Sc2InGaO6 (R3) by AM05 -> electron effective mass m* 0.38 m_0